Simulation summary

(100)-oriented TiN with 8.4 × 10¹⁴ oxygen atoms/cm² added to its bare surface, recoil ejection of Ti from the surface, kick along the outward normal to the Ti atom, which has 1 Ti-N and 4 Ti-O bonds to the surface and lies 0.25 Å below the highest atom, 0.71 nm² cell at 0 K, one trajectory after a recoil of 19.31 eV | r2SCAN molecular dynamics | Ti restoring force (t = 6.19 fs) 4.58 eV/Å | Ti restoring force (t = 12.76 fs) 5.99 eV/Å | Ti restoring force (t = 18.77 fs) 8.16 eV/Å | Ti restoring force (t = 27.25 fs) 6.88 eV/Å | Ti restoring force (t = 37.78 fs) 3.59 eV/Å | Ti restoring force (t = 48.25 fs) 2.36 eV/Å